PBEsol on HSE06 geometries run on N-incorporated SiO2 on the polar surfaces of 4H-SiC, O vacancy with added 2 H (charge 0; 1.3 Å into the amorphous SiO2 from the interface at the Si face (0001) of 4H-SiC; nearest its centre are Si at 1.4 Å, H at 1.6 Å and O at 1.7 Å) in a stack (remark: atoms' shifts narrowly missed their lab check; one small model of the interface) finished: initial-state C 1s binding-energy shift caused by the defect (one atom 3.1 Å from the defect's centre) = 0.10 eV, initial-state C 1s binding-energy shift caused by the defect (one atom 3.2 Å from the defect's centre) = 0.06 eV, initial-state Si 2p binding-energy shift caused by the defect (one atom 3.4 Å from the defect's centre) = -0.08 eV, initial-state N 1s binding-energy shift caused by the defect (one atom 3.4 Å from the defect's centre) = 0.07 eV, initial-state O 1s binding-energy shift caused by the defect (one atom 3.7 Å from the defect's centre) = 0.09 eV, initial-state C 1s binding-energy shift caused by the defect (one atom 4.2 Å from the defect's centre) = -0.08 eV